Calculated properties

| Formula | Space group | System | measured | Method | Result |
|---|---|---|---|---|---|
| SrCa2Al6C6 | P-31m | - | - | evGW0 | theoretical band gap 1.79 eV |
| ZrTiSi | I4/mmm | - | - | r2SCAN | volume 17.7 Å³ per atom |
| NaLi5MgTe4 | Pmmn | (201) surface, against: InP | - | band alignment (HSE06, as a correction to r2SCAN+rVV10) | barrier for electrons from InP by HSE06 at the most stable face 2.56 eV; barrier for holes from InP by HSE06 at the most stable face -0.60 eV; limiting barrier from InP by HSE06 -0.60 eV |
| KPO3 (potassium metaphosphate) | P2_13 | - | KPO3 (monoclinic, P21/c): formation enthalpy -1246 kJ/mol, or -2.583 eV/atom | BEEF-vdW | formation energy -2.26 eV per atom |
| ordered W0.5Mo0.5Si2 | P4/mmm | - | - | r2SCAN | density 8.11 g/cm³; energy above competing phases 0 meV/atom; cohesive energy 5.77 eV/atom; states at Fermi level 0.07 per eV per atom |
| SrCuGa | Pnma | - | - | r2SCAN | net magnetic moment 0.00 μB per atom |
| NiCu2AgAuAl2 | P4/nmm | - | - | r2SCAN | formation energy -0.30 eV per atom |
| Cu3Ni16O19 | R3 | - | - | r2SCAN+U | largest atomic moment 1.66 μB; magnetisation 0.00 T |
| Ni4GaSi7 | I-42m | - | - | r2SCAN | volume 13.1 Å³ per atom |
| Li4Ca3Si2N6 | C2/c | - | - | an estimate of Ce³⁺'s light (r2SCAN+U ΔSCF and a learned potential's force constants, scaled to measurement) | estimated energy of Ce³⁺'s 5d-4f emission 1.34 eV |
| Pd4Pb | I4/m | - | - | r2SCAN | shear modulus 31 GPa; Young's modulus 88 GPa |
| Zr4Ta9C11 | P-1 | - | - | r2SCAN | density 11.73 g/cm³; energy above competing phases 4 meV/atom; cohesive energy 8.25 eV/atom; states at Fermi level 0.25 per eV per atom |
| Sc4ZnSb5 | I4/m | - | - | r2SCAN+rVV10 | volume 25.0 Å³ per atom |
| B20 cobalt monosilicide | - | - | - | RPA on RPBE's orbitals, for r2SCAN+rVV10's lowest face | surface energy by the RPA 2.16 J/m² |
| Sc2RuGa | Fm-3m | (111) surface | - | r2SCAN | surface energy 1.65 J/m² |
| InN (indium nitride) | Pm-3n | - | InN (phase not stated): band gap 0.7 eV (typical value) | HSE06 | theoretical band gap 0.97 eV |
| AgZnInO3 | R3m | - | - | r2SCAN | net magnetic moment 0.00 μB per atom |
| LiTlMgGeSe4 | I-4 | - | - | r2SCAN | density 4.94 g/cm³; energy above competing phases 22 meV/atom; cohesive energy 3.28 eV/atom |
| Ba3Te2O9 | P6_3/mmc | - | - | r2SCAN | density 5.90 g/cm³; energy above competing phases 54 meV/atom; cohesive energy 4.69 eV/atom |
| Lu6CoV5O22(O2) | Imm2 | - | - | r2SCAN+U | density 6.20 g/cm³; energy above competing phases 102 meV/atom |
| CaLa2S4 | I-42d | (211) surface | - | r2SCAN | surface energy 0.73 J/m² |
| ScAl7O12 | Pc | - | - | r2SCAN | bulk modulus 242 GPa |
| K2ScSbSe4 | R-3m | - | - | r2SCAN | electronic permittivity by r2SCAN 7.55 |
| Ta27Fe24Si | R-3m | - | - | r2SCAN | density 13.63 g/cm³; energy above competing phases 1 meV/atom; cohesive energy 6.50 eV/atom; states at Fermi level 0.76 per eV per atom |
| AlZr3GeSiSe3 | Pmn21 | - | - | r2SCAN | net magnetic moment 0.00 μB per atom |
| Mn3ZnGa4 | P4/mmm | - | - | r2SCAN | shear modulus 59 GPa; Young's modulus 145 GPa |
| CaUZr22O24N16 | Pmm2 | - | - | r2SCANh | net magnetic moment 0.00 μB per atom |
| SrTh4(AsO4)6 | P1 | - | - | r2SCAN | net magnetic moment 0.00 μB per atom |
| RbFe12Co14Ga4 | P3m1 | - | - | r2SCAN | formation energy -0.18 eV per atom |
| ordered Ge0.5Si0.5O2 | P3_121 | - | - | r2SCAN | hole self-trapping energy 0.80 eV; depth of the self-trapped hole's level 2.15 eV |
| LaPtN | I4/mmm | - | - | r2SCAN+rVV10 | volume 18.3 Å³ per atom |
| Yb2CrO6 | C2/c | - | - | the free ion's multiplets | free f ion's effective moment at 300 K 4.5 μB |